crystal	functional	remark	result
AlGaN₂ (0001̄) contacted by Au₂Bi	DFT (r2SCAN)	-	specific interface energy γi 1.45 J/m²
VN on InGaP2(110)	r2SCAN with HSE06 band edges	this method failed a lab check: a barrier's change between two contacts on one III–V crystal; this method failed a lab check: a barrier's change between two nitrides or other such compounds on Si or Ge	Ec − EF at the interface 0.98 eV; EF − Ev at the interface 0.76 eV
HgI₂/W₀.₂₅Mo₀.₇₅S₂ bilayer	HSE06 with r2SCAN's spin-orbit shift	-	calculated bandgap of W0.25Mo0.75S2 2.064 eV; calculated bandgap of HgI₂ 2.560 eV
bcc Mo (110)/cuprite Cu₂O (110) Schottky contact	r2SCAN+rVV10 with HSE06 band edges	this method failed a lab check: a barrier's change between two metals on one substrate	Ec − EF at the interface 0.91 eV; EF − Ev at the interface 1.04 eV